Computed values

BiTe (P-3m1), neutral C interstitial, 36-atom cell; LDA (remark: doubtful: the moment doesn't fit the electron count, so bands are partly filled on this k-mesh); total spin magnetic moment of the cell: 1.096 μ_B; highest spin magnetic moment among all atomic sites: 0.464 μ_B